At the r2SCAN with HSE06 band edges level, the InP(100)–Y5Si3 interface (remark: this method failed its lab check) shows an electron injection barrier of -0.02 eV and a hole injection barrier of 1.36 eV.